First-principles data

| Crystal | Symmetry | System | Theory | Remark | Formation energy [eV/atom] |
|---|---|---|---|---|---|
| Lu2SrF8 | C2/m, monoclinic | - | DFT (r2SCAN) | - | -4.38 |
| Ni3CoSc4 | P4/mmm, tetragonal | - | DFT (r2SCAN) | doubtful | -0.45 |
| Bi4S2TeSeCl4 | Cm | - | rev-vdW-DF2 | - | -0.72 |
| Co2PdGe2 | P4/mbm, tetragonal | - | PET-OMat-S (machine-learned potential) | - | -0.22 |
| Sn3Cd5S8 | Pmm2, orthorhombic | - | DFT (r2SCAN) | - | -0.58 |
| TaWS4 | Pmmn | sheet, 1 layer | r²SCAN+D3(BJ) | - | -1.04 |
| ordered Zn0.75Cd0.25O2 | R-3, rhombohedral | - | DFT-PBEsol | - | -0.75 |
| GaSiO3 | P-31m, trigonal | - | DFT-PBEsol | - | -2.18 |
| V2RuIrRh8 | C2/m | - | DFT-PBEsol | - | -0.27 |
| SnSi6C7 | R3 | - | DFT-PBEsol | - | -0.10 |
| HfZr3Pt4Al2Bi2 | C2 | - | PET-MAD-S 1.6 (machine-learned potential) | - | -0.99 |
| ordered FeAsSb0.75P0.25 | Cm, monoclinic | - | DFT (r2SCAN) | - | 0.00 |
| GaInHf6N | F-43m, cubic | - | DFT (r2SCAN) | - | -0.58 |
| Co2Fe2Mn | P-1, triclinic | - | BEEF-vdW | doubtful: it includes the strain energy of another functional's geometry | 0.04 |
| Ti2Mo3Si3 | Ibam | - | DFT-PBEsol | - | -0.67 |
| SnCdGe2O6 | C2/c, monoclinic | - | DFT (LDA) | doubtful: it includes the strain energy of another functional's geometry | -1.65 |
| Al6NiCo5 | Immm, orthorhombic | - | DFT (r2SCAN) | doubtful: it includes the strain energy of another functional's geometry | -0.59 |
| AuAgLa4Li2O4Se4 | I-42m, tetragonal | - | hybrid DFT (HSE06) | - | -2.39 |
| Hf2CSe | R3m, rhombohedral | - | DFT-PBEsol | - | -1.24 |
| Sc4AsP2Se | P4/mmm | - | MS1 | - | -1.62 |
| CeYbSe3 | Cmcm, orthorhombic | - | DFT-PBEsol | - | -1.75 |
| ordered Cd0.6Hg0.4S0.6Se0.4 | C2, monoclinic | - | DFT-PBEsol | - | -0.44 |
| NaPSe3 | C2/m, monoclinic | - | SevenNet-l3i5+D3(BJ) (machine-learned potential) | doubtful: it relaxed to a cell whose proportions differ from the given one's by over 8% | -0.43 |
| ordered MoS0.5Te1.5 | C2/m, monoclinic | - | PET-OMAD-S (machine-learned potential) | doubtful: it includes the strain energy of another functional's geometry | -0.40 |